DFT results

hybrid DFT (HSE06) predicts that a Ge dangling bond (backed by three Ge) near the interface of GeO2 on Ge(001) (1.5 Å into the Ge from interface 2, total charge +1, reaction: Ge-H + H in a bond of the channel → bare Ge + H2) (remark: one path at one site in one model; the reactants have a lower arrangement; not checked against measurements) has an initial-state energy E_IS referenced to an isolated neutral DB, H2(g) and a hole at the germanium valence band edge of 0.50 eV. HISS gives germanium dangling bond with two Ge neighbors and one O neighbor, near the interface between Ge(001) and SiO2 (0.6 Å into the Ge from interface 1, total charge +1, reaction: Ge-H + H in a bond of the channel → bare Ge + H2) (remark: one path at one site in one model; an end point may not be fully relaxed; not checked against measurements) an initial-state energy E_IS referenced to an isolated neutral DB, H2(g) and a hole at the germanium valence band edge of -0.22 eV.